Simulation summary

## InGaZnO4 (P2/m), Au_Ga center, Ga and Zn ordered in rows, charge +1, spin 1/2, about Cs symmetry, nucleus: Au with 5 O at 1.98 to 2.24 Å, part of the defect, 2.24 Å from the atom with the most spin
DD-PBE0 on HSE06 geometries results
spin density integrated over the atom's Voronoi cell: 0.241 electrons

## dissociation of adsorbed Ru(cyclo[C(CHCH3)CHCHCHCHCH]) into Ru* and cyclo[C(CHCH3)CHCHCHCHCH]* on Ru(0001)
harmonic transition-state theory on r2SCAN+rVV10//rev-vdW-DF2 results
remark: the same calculation in rev-vdW-DF2 missed its lab check on barriers
log10 k_f(200 °C) in s⁻¹: 8.1
log10 k_f(300 °C) in s⁻¹: 8.8
log10 k_f(400 °C) in s⁻¹: 9.4
common logarithm of the rate constant of the back reaction in s⁻¹ per site, at 300 °C and unit coverages: 5.4

## 2H-MoSe2:As (P63/mmc, [As] = 6.7×10²⁰ cm⁻³, 2.08% of Se sites), layered bulk crystal, periodic neutral dopants, pristine r2SCAN+rVV10 cell, no SOC
HSE06 on r2SCAN+rVV10 geometries results
remark: not checked against measurements; the sampled k-points may miss some valleys
penetration of the Fermi level into the valence band: 0.305 eV
Fermi level position below the conduction band minimum: 1.593 eV

## SiO2 (amorphous, F coverage 4.1 nm⁻²), etch step (*O)SiF3 + ClF3(g) → *OClF2 + SiF4(g) (ClF3 breaking the last Si-O back bond; once the site has reacted with 1 HF), Si site, reactant r(Si-F) = 1.56, 1.57, 1.57 Å and r(Si-O) = 1.61 Å, rupture of the 1.61 Å bond, A_cell = 1.45 nm²
r2SCAN+rVV10 results
remark: this method missed its lab check on barriers; a lower path may exist; one patch of a glass that a learned potential made; one site of one small amorphous model; other bonds change too; the surface is metastable, as it has a lower form
E(TS) − E(adsorbed products): 0.55 eV

## B-Ta2O5, Sb_Ta center, using elemental reference phases for the atomic chemical potentials
r2SCAN with HSE06 band edges results
remark: not checked against measurements
energy of defect formation with the Fermi level at the gap centre: 5.72 eV
favoured charge state with the Fermi energy at the middle of the band gap: 0.00 e

## amorphous Ga-Zn oxide (Ga:Zn = 1:1), O atom (bonded to 2 Ga and 1 Zn; 3.58 Å from the defect) at interstitial H (charge -1; as a hydroxyl; nearest metals Zn at 2.3 Å, Ga at 2.3 Å, Ga at 2.5 Å, Ga at 3.2 Å and Zn at 3.3 Å)
r2SCAN results
remark: such values missed their lab check; a learned potential made the glass; it may ionize in a larger cell; metals trap two of the electrons, and in HSE06 such forms are almost never as stable as charge +1; includes a lasting rearrangement of the glass
C_Q(¹⁷O): 3.49 MHz
asymmetry parameter of the nuclear quadrupole interaction: 0.39

## bare Cu2O(111), ordered monolayer of the sulfonic acid C4H10O3S (R-SO3H → RSO3* + H*, R = butyl, H* on a surface anion), 3.23 molecules per nm², 1 per cell
rev-vdW-DF2 results
remark: this kind of calculation missed its lab check; such tilts were far too large; a non-stoichiometric surface may be more stable; includes a rearrangement of the surface
chain tilt angle from the surface normal: 62 deg

## AlN (wurtzite), Sc content 41.7% of cation sites, (0001) film, +1% epitaxial strain, one Al28Sc20N48 SQS supercell
LDA results
remark: the same calculation in r2SCAN+rVV10 missed its lab check; functionals disagree widely
kt²: 48.8 %

## NH/Ni(111), simulation cell of 0.85 nm² in the surface plane
optB88-vdW//rev-vdW-DF2 results
remark: not checked against measurements; the surface itself rearranges; lies above a mixture of thinner and denser layers in rev-vdW-DF2
average formation energy per adsorbate with respect to NH3 and H2 gases, 10.6 adsorbates/nm²: 0.25 eV

## CaF2(111) surface, reaction Ca* + 2 F* + NH3(g) → Ca vacancy + CaF2(NH3)(g) at a top Ca atom (originally bonded to 7 F), lateral cell area of 1.52 nm²
HSE06-D3(BJ)//r2SCAN+rVV10 results
remark: not checked against measurements
overall ΔE per removed atom: 5.50 eV

## SiH3N(CH3)2 adsorbate on Mo(110)
r2SCAN+rVV10//rev-vdW-DF2 results
remark: the same calculation in rev-vdW-DF2 missed its lab check; some starts fell apart, so it may be short-lived
E_ads (negative if bound): -3.34 eV
reaction energy of formation from gaseous CH4, NH3, SiH4 and H2: -1.49 eV

## gas-phase reaction HCl + Si(OH)3(Si(OH)3) → SiH(OH)3 + SiCl(OH)3, second reactant: a molecular model of an oxygen vacancy, which is an Si-Si bond; surface modeled: silica
transition-state theory with Eckart tunneling on PW6B95-D3(BJ)//ωB97X-D3(BJ) results
remark: not checked against measurements
log10 rate constant (cm3 molecule-1 s-1, 100 °C, high-P limit): -24.4
log10 rate constant (cm3 molecule-1 s-1, 200 °C, high-P limit): -22.2
log10 rate constant (cm3 molecule-1 s-1, 300 °C, high-P limit): -20.7
log10 rate constant (cm3 molecule-1 s-1, 400 °C, high-P limit): -19.6